Calculated properties

crystal & symmetry & case & method & mean atomic volume [Å³ per atom] \\
\hline
BAl4As4Sb & I-4m2 & - & r2SCAN & 22 \\
Al1 N3 Sc2 & Immm, orthorhombic & at 5 GPa & r2SCAN & 10 \\
Co1 Cu1 Ni1 Sn2 & P3m1, trigonal & - & r2SCAN & 16 \\
Sn1 V6 W1 & Pm-3, cubic & - & LDA & 14 \\